Si hop along Si⁰–Si³⁺–O at a rough SiO$_{2}$/Si(001) interface (entry 25, d(Si–Si) = 2.37 Å, ∠Si–O–Si = 141°); PET-MAD (a learned potential); formation energy relative to the atom in crystalline Si 3.40 eV; energy change in the hop -0.469 eV
O* on the Pd(111)-supported Pt monolayer; r2SCAN (VASP); O adsorption energy at 1/4 ML -1.22 eV; O adsorption energy from 1/4 to 1/2 ML -0.531 eV; O adsorption energy from 1/2 to 1 ML 0.563 eV; upright O vibration at 1/4 ML 486 cm⁻¹
O$_{2}$ on an Os monolayer on Re(0001) under +4% strain with 3/4 ML of preadsorbed O; PET-MAD (a learned potential); O2 dissociation barrier 0.00 eV; O2 dissociative adsorption energy -5.15 eV
carbon jump from O-site NH via Si⁴⁺ to O, around site 4 (Si-O-Si bond angles 126° and 162°) in model A of the Si(001)/SiO$_{2}$ interface strained by +4.8%; DFT-HSE06; energy change in the hop 1.63 eV; migration barrier 3.36 eV
Co Σ9(221) GB + B (interstitial, site 1); DFT-r2SCAN; segregation energy per defect -1.73 eV; excess volume 0.397 Å
amorphous Ti$_{0.50}$(Si,Ge)0.50 contact to Si$_{0.5}$Ge$_{0.5}$ with Si replaced by C at film site 6 (sample 12, neighbouring atoms 4 Ti, 1 Ge and 1 Si); r2SCAN (VASP, relaxed); segregation energy from the bulk -0.725 eV; shift of the electron barrier -0.0461 eV; volume added by the dopant -11.6 Å³
substitutional B on Si site 2 (4 Ti and 2 Si neighbors) in the film of the amorphous Ti$_{0.50}$Si$_{0.50}$/Si contact (sample 14); a tunnelling model on HSE06 with spin–orbit coupling; log10 of the contact resistivity in Ω cm² -8.35
O-covered Co(0001) under a strain of +3%; BEEF-vdW (Quantum ESPRESSO); O adsorption energy at 1/4 ML -2.73 eV; O adsorption energy from 1/4 to 1/2 ML -1.97 eV; O adsorption energy from 1/2 to 1 ML -1.15 eV; upright O vibration at 1/4 ML 446 cm⁻¹
a-Ti$_{0.33}$Si$_{0.67}$/Si interface model 1 with P_Si in plane 5 (site 2, 4 Si in the first shell); PET-MAD (a learned potential, unrelaxed); segregation energy from the bulk 0.0252 eV
hop of sulfur along Si(III)-O-Si(IV) at the interface between silicon (110) and SiO$_{2}$ (structural model C, across site 32 with a bond angle of 155° at O); r2SCAN (VASP, on a learned potential's structure); energy change in the hop -0.481 eV; migration barrier 0.306 eV
H$_{3}$C-SnH$_{3}$ bond activation by insertion of CHF; OrbMol (a learned potential, on PBE0 structures); insertion barrier 3.65 kJ/mol; reaction energy -325.30 kJ/mol; singlet-triplet gap of the attacker 65.71 kJ/mol
O$_{2}$ on Ni(111) with 3/8 ML of preadsorbed O away from the pair; r2SCAN (our DFT code); O2 dissociation barrier 0.00 eV; O2 dissociative adsorption energy -2.10 eV; work function before O2 arrives 6.28 eV
a-Ti$_{0.50}$Si$_{0.50}$/Si interface model 14 with S_Si in plane 2 (site 1, 4 Si in the first shell); a tunnelling model on r2SCAN (VASP, relaxed); log10 of the contact resistivity in Ω cm² -9.27
the insertion of GaH into H3Si-SnH3; HSE06 (PySCF); insertion barrier 29.33 kJ/mol; reaction energy -99.44 kJ/mol; singlet-triplet gap of the attacker 198.08 kJ/mol
O$_{ads}$ on Li/Mg(0001) capped with one monolayer of Al (strain = -1.5%); PET-MAD (a learned potential); O adsorption energy at 1/4 ML -5.45 eV; O adsorption energy from 1/4 to 1/2 ML -5.69 eV; O adsorption energy from 1/2 to 1 ML -6.38 eV; upright O vibration at 1/4 ML 234 cm⁻¹
Na diffusion via the O-Si⁴⁺-O pathway in amorphous SiO$_{2}$ (model D, site 18, Si-O-Si bond angles of 116° and 148°); r2SCAN (CP2K, relaxed); formation energy relative to the atom in crystalline Si -2.26 eV; energy change in the hop 0.489 eV